α-AlF3(11-20), reaction AlH* + F* + H2(g) → AlH2* + HF(g) at a top Al atom (originally bonded to 5 F), 1.39 nm² cell by rev-vdW-DF2//r²SCAN+rVV10 (remark: not checked against measurements) => reaction energy of the ligand's uptake 2.16 eV
GaF3(01-12) at its fivefold site, reaction Ga(OCH3)* + F* + CH3OH(g) → Ga(OCH3)2* + HF(g) at a top Ga atom (originally bonded to 5 F), 2.01 nm² cell by ωB97M-V//r²SCAN+rVV10 (remark: not checked against measurements; a state may be metastable) => reaction energy of the ligand's uptake 0.19 eV
HfF4 in amorphous form, reaction HfH2* + F* + SiH4(g) → HfH3* + SiH3F(g) at a top Hf atom (originally bonded to 6 F), 1.39 nm² cell by r²SCAN+rVV10 (remark: not checked against measurements; includes a rearrangement of the surface; one site of one small amorphous model) => reaction energy of the ligand's uptake 0.93 eV
(01-12) facet of InF3, reaction In(NMe2)* + F* + HNMe2(g) → In(NMe2)2* + HF(g) at a top In atom (originally bonded to 6 F), 1.17 nm² cell by ωB97M-V//r²SCAN+rVV10 (remark: not checked against measurements) => reaction energy of the ligand's uptake 0.78 eV
amorphous AlOF, reaction AlBr* + F* + SiBr4(g) → AlBr2* + SiFBr3(g) at a top Al atom (originally bonded to 4 F and 2 O), in a rebuilt form of the surface, 1.39 nm² cell by ωB97M-V//r²SCAN+rVV10 (remark: not checked against measurements; a state may be metastable; one site of one small amorphous model) => reaction energy of the ligand's uptake -0.07 eV
F-terminated α-Al2O3(0001) (10.2 F/nm²), reaction Al(NMe2)2* + F* + HNMe2(g) → Al(NMe2)3* + HF(g) at a top Al atom (originally bonded to 3 F and 3 O), in a rebuilt form of the surface, 1.37 nm² cell by ωB97M-V//r²SCAN+rVV10 (remark: not checked against measurements; a state may be metastable; the starting site has a lower form; the surface has many rebuilt forms, and lower ones may exist) => reaction energy of the ligand's uptake 1.24 eV
bare β-Ga2O3(010), reaction Ga(tfac)* + Htfac(g) → Ga(tfac)2* + H* (on O) (tfac = trifluoroacetylacetonate) at a top Ga atom (originally bonded to 3 O), 1.37 nm² cell by rev-vdW-DF2//r²SCAN+rVV10 (remark: not checked against measurements; crowded by its periodic images; the surface is metastable, as it has a lower form) => reaction energy of the ligand's uptake -2.44 eV
fluorinated bixbyite In2O3(111), with 3.4 F per nm², reaction In* + F* + SiI4(g) → InI* + SiFI3(g) at a top In atom (originally bonded to 3 O and 3 F), 1.78 nm² cell by r²SCAN+rVV10 (remark: not checked against measurements) => reaction energy of the ligand's uptake -1.20 eV
fluorinated monoclinic HfO2(-111), with 18.3 F per nm², reaction HfBr2* + F* + SiBr4(g) → HfBr3* + SiFBr3(g) at a top Hf atom (originally bonded to already come out onto the surface, 6.3 Å from its site, and has 6 F), in a rebuilt form of the surface, 1.31 nm² cell by rev-vdW-DF2//r²SCAN+rVV10 (remark: not checked against measurements; the surface has many rebuilt forms, and lower ones may exist; the surface is metastable, as it has a lower form) => reaction energy of the ligand's uptake -0.19 eV
(010) facet of YF3, reaction Y* + F* + SiH4(g) → YH* + SiH3F(g) at a top Y atom (originally bonded to 8 F), 1.66 nm² cell by HSE06-D3(BJ)//r²SCAN+rVV10 (remark: not checked against measurements) => reaction energy of the ligand's uptake 1.26 eV
fluorinated (-111) surface of monoclinic HfO2 with 18.3 F atoms per nm², reaction Hf* + F* + Sn(acac)2(g) → Hf(acac)* + SnF(acac)(g) at a top Hf atom (originally bonded to already come out onto the surface, 6.3 Å from its site, and has 6 F), in a rebuilt form of the surface, 1.31 nm² cell by r²SCAN+rVV10 (remark: not checked against measurements; the surface has many rebuilt forms, and lower ones may exist; the surface is metastable, as it has a lower form) => reaction energy of the ligand's uptake -1.29 eV
β-ZrF4(100) surface, reaction ZrI2* + F* + HI(g) → ZrI3* + HF(g) at a top Zr atom (originally bonded to 6 F), 1.54 nm² cell by HSE06-D3(BJ)//r²SCAN+rVV10 (remark: not checked against measurements) => reaction energy of the ligand's uptake 1.08 eV